DFT results

We ran PBEsol on Ti2Si3C5 (Imm2) and found that its atomic volume is 11.3 Å3/atom. We ran PET-OMAD-S (machine-learned potential) on GaAl2NP2 (P3m1) (ε_biax = +1% in the (0001) plane) and found that its atomic volume is 17.1 Å3/atom.